DFT results

* CePbAl2O6 (R32), -2.4% biaxial strain in the (0001) plane: PBE a 5.273 Å, unit-cell parameter c 13.33 Å, ρ_calc 7.717 g/cm^3, mean distance to the closest neighbouring atom 1.991 Å, minimum first-shell distance around Ce 2.267 Å, d_max from Ce to its first coordination shell 2.267 Å